Simulation summary

## thermal ALD of CuAl2 on Al/Cu-terminated θ-CuAl2(101) from Cu(P(CH3)3)(acac), then AlH(CH3)2, doses: 10 Pa for 2 s then 100 Pa for 10 s, with 5 s purges, acac: acetylacetonate
a mean-field microkinetic model on optB88-vdW//rev-vdW-DF2 (worse than guessing on published processes) results
remark: this model missed its lab check; growth from the precursor alone may be false; the precursor already loosens a ligand as it lands; the model has no sink for the precursor's carbon, so any that stays limits growth; saturation is unsure, as dense layers rebuild the surface; the cycles deposit an excess of the co-reactant's metal, with solid Al2O3 favoured; the co-reactant alone keeps depositing its own metal; not yet steady
net Al atom uptake per ALD cycle at 200 °C: 470 atoms/nm²
net Cu atom uptake per ALD cycle at 200 °C: 0.023 atoms/nm²

## the reactant complex of the gas-phase ligand exchange MoO2(acac)2 + BCl3 → MoO2(acac)Cl + BCl2OC(CH3)(CHC(CH3)(O)), singlet; acac: acetylacetonate
PBE0-D3(BJ)//ωB97X-D3(BJ) (ωB97X-V for some structures) results
remark: not checked against measurements
ΔH_298 with respect to the isolated reactants: -87.1 kJ/mol

## non-crystalline In–Ga–Zn oxide with [In]:[Ga]:[Zn] = 3:1:1, In atom (bonded to 5 O at 2.08 to 2.27 Å), defect-free, quenched sample 5
r²SCAN results
remark: such values missed their lab check, which had only other elements; a learned potential made the glass
¹¹⁵In NQCC (C_Q): -191 MHz
ηQ: 0.68

## lone molybdenum atom on iridium (111) carrying 25% of a monolayer of carbon
r2SCAN+rVV10 results
remark: not checked against measurements; the search for paths was incomplete; a lower route may have been missed; the added element's arrangement is assumed
hopping barrier along the easiest diffusion direction: 1.644 eV

## Pca2₁ Hf0.5Zr0.5O2 with 3.12% Zn on cation sites, compensated by vacancies on 1.56% of O sites, (111) film at 0% biaxial strain, one quasi-random Zr16Hf15ZnO63 cell, uniform polarization reversal with oxygen crossing the cation planes, through Pbcm
HSE06 on r2SCAN+rVV10 geometries results
remark: not checked against measurements
switching barrier Eb: 171.4 meV per formula unit

## an O vacancy with added N near the interface of monoclinic HfO2(001) on amorphous SiO2, 1.5 Å into the monoclinic HfO2 from interface 1
HSE06 results
remark: one site in one model
integrated spin density in charge state +5: 0.00 μB
d_min of the N atom (bond to O, q = +5): 1.225 angstrom
IAO atomic charge of N for the defect in charge state +5: 0.34 e

## B substituting for Si at the metastable form of the coincidence interface of Si-terminated NiSi2(111) with O-terminated α-quartz SiO2(0001), substituting on the most compressed Si site, one solute atom per 0.88 nm², matched at 7:4 surface cells, rotated by 19.1°, SiO2 strained by 2.4% and 2.4%
r²SCAN results
remark: not checked against measurements; an idealized interface, with no sites tried inside the SiO2; the partner has distorted; the clean interface may be only metastable
energy change on moving the solute from a substitutional site in bulk NiSi2 to the segregation site: -0.64 eV

## cubic GaAs, Be-N pair (Be_Ga–N_As), charge -1, atom: Be with 1 N at 1.77 Å and 3 As at 2.43 to 2.44 Å, part of the defect
r2SCAN ΔSCF results
remark: such values missed their lab check, which had only other elements; one k-point can split like atoms by about 0.3 eV
ΔEB(Be 1s) relative to Be_Ga (q = -1): 0.84 eV